Simulation summary

- tetragonal ordered GeZr₀.₅Ti₀.₅O₃ (P4mm, No. 99): MACE-MPA-0 (machine-learned potential) (remark: without LO-TO splitting) highest Γ-point phonon frequency 829 1/cm